Calculated properties

ωB97M(2) with measured sublimation enthalpies and rev-vdW-DF2's formation energy of the solid run on reaction Ti(CH3)Cl3(g) + Al(CH3)3(g) → TiAl(s) + 1/2 C2H6(g) + 3 CH3Cl(g) (remark: the same calculation in ωB97M-V missed its lab check) finished: reaction enthalpy at 298 K = 2.89 eV
r²SCAN+rVV10 run on (101) surface of α-cristobalite SiO2 with 4.9 Q³ silanols/nm², band of the rock of SiH2 bonded to I and O (mixed with the twist of SiH2 bonded to I and O; skeletal bend at SiH2 bonded to I and O; one mode per cell) at the reacting site before the step O-SiH2I* + H2O → O-SiH2(OH)* + HI (earlier: SiH2I2 binds at O-H and loses I as HI), 1.6 nm² cell (remark: such values missed their lab check in r2SCAN+rVV10) finished: harmonic wavenumber = 592 cm-1, harmonic wavenumber with D in place of H = 440 cm-1